Simulation summary

[r²SCAN+rVV10] α-cristobalite SiO2(101) with 4.9 single silanols per nm², reaction O-Ta(NMe2)4* + H2 → O-TaH(NMe2)3* + HNMe2 (co-reactant's ligand exchange; following O-H* + Ta(NMe2)5 → O-Ta(NMe2)4* + HNMe2; the grafted Ta is bonded to one O of the surface), 1.63 nm² cell: TS bond length of the new H-N bond = 1.40 angstrom, TS bond length of the new Ta-H bond = 2.10 angstrom, H-H distance at the transition state (a bond that the reaction breaks) = 0.98 Å, TS bond length of the scissile Ta-N bond = 2.16 angstrom, TS imaginary frequency (lower bound) = 973 cm^-1